amorphous InGaZnO$_{4}$ cooled from the melt at 3 K/ps, O vacancy holding one H (charge 0; with one electron trapped on metals)
functional: HSE06 on r2SCAN geometries
remark: not checked against measurements; a learned potential made the glass; such forms are almost never the stable ones; most sites may ionize in a larger cell; some sites aren't minima in HSE06; some sites have a separate and much higher structure than the next lower charge's
standard deviation of the whole ESR pattern from In, Ga and H hyperfine splittings (mean over 13 sites): 224.6 mT
standard deviation of the whole ESR pattern from In, Ga and H hyperfine splittings (lowest of 13 sites): 65.9 mT
standard deviation of the whole ESR pattern from In, Ga and H hyperfine splittings (highest of 13 sites): 765.1 mT
scatter (1σ) of the standard deviation of the whole ESR pattern from In, Ga and H hyperfine splittings (over 13 sites): 189.4 mT

amorphous gallium-zinc oxide (5:1 Ga:Zn), O vacancy holding one H (charge 0; as H on metal; the missing O was bonded to 3 Ga; nearest metals Ga at 1.5 Å, Ga at 2.9 Å, Ga at 3.1 Å, Ga at 3.2 Å and Ga at 3.3 Å)
functional: LAK on r2SCAN geometries
remark: not checked against measurements; a learned potential made the glass; this form is never the stable one in HSE06
standard deviation of the whole ESR pattern from In, Ga and H hyperfine splittings: 70.4 mT
standard deviation of the whole ESR pattern from In, Ga and H hyperfine splittings (without the nucleus that adds most): 24.9 mT
participation ratio of the spin (as a share of a cell of about 170 atoms): 0.042

amorphous indium-gallium oxide (1:2 In:Ga), O vacancy with one H 2.4 Å away (charge 0; as H on metal; the missing O was bonded to 2 In and 1 Ga; the metals nearest to the vacant site are Ga at 1.7 Å, In at 2.0 Å, In at 2.6 Å, In at 3.1 Å and Ga at 3.5 Å)
functional: r2SCAN
remark: not checked against measurements; a learned potential made the glass; this form is never the stable one in HSE06
standard deviation of the whole ESR pattern from In, Ga and H hyperfine splittings: 133.0 mT
standard deviation of the whole ESR pattern from In, Ga and H hyperfine splittings (without the nucleus that adds most): 20.0 mT
participation ratio of the spin (as a share of a cell of about 180 atoms): 0.026

amorphous indium gallium zinc oxide with an atomic ratio of In:Ga:Zn = 1:4:1, O vacancy holding one H (charge 0; as H on metal; the missing O was bonded to 1 In, 1 Ga and 1 Zn; nearest metals In at 1.9 Å, Ga at 1.9 Å, Zn at 2.3 Å, Ga at 3.5 Å and Ga at 3.7 Å)
functional: r2SCAN
remark: not checked against measurements; a learned potential made the glass; it may ionize in a larger cell; this form is never the stable one in HSE06
standard deviation of the whole ESR pattern from In, Ga and H hyperfine splittings: 582.9 mT
standard deviation of the whole ESR pattern from In, Ga and H hyperfine splittings (without the nucleus that adds most): 105.5 mT
participation ratio of the spin (as a share of a cell of about 170 atoms): 0.058